Computed values

Formula & System & Functional & Remark & Result \\
\hline
Si(100)-(2×1), with one Cl on each dimer atom & etch step (*Ge)2(*GeCl)SiCl + HCl(g) → (*Ge)2SiCl2 + *GeHCl (HCl breaking the Si-Ge dimer bond; Ge in place of three of the site's Si neighbours), 1.18 nm² cell & RPBE//r²SCAN+rVV10 & not checked against measurements & reactant adsorption energy before reaction (negative means binding) 0.02 eV; reaction energy referenced to the separated reactants 0.98 eV \\
α-cristobalite SiO2(101) with 4.9 F per nm² & etch step (*O)2SiF2 + CF2(g) → (*O)SiF2-CF2-*O (CF2 inserting into the Si-O back bond; once the site has reacted with 1 HF), 1.63 nm² cell & r²SCAN+rVV10 & not checked against measurements & E$_{ads}$ of the reactant (negative if bound) -0.24 eV; ΔE$_{rxn}$ from isolated reactants to product -0.86 eV; reaction energy at the most favourable site found (product relative to separated reactants) -0.92 eV \\